DFT results

- film of BaSnF₆(011̄2) (R3̄) on Bi₁₂SiO₂₀(110) (I23): r2SCAN+rVV10 with HSE06 band edges Ev(BaSnF₆) - Ev(Bi₁₂SiO₂₀) -4.05 eV, Ec(BaSnF₆) - Ec(Bi₁₂SiO₂₀) 0.331 eV
- Bi₂MgO₆(101) (P4₂/mnm) on TaON(100) (P2₁/c): r2SCAN+rVV10 interface separation energy 1.72 J/m^2, shortest nearest-neighbour distance across the interface 1.88 Å, interfacial dipole energy -0.236 eV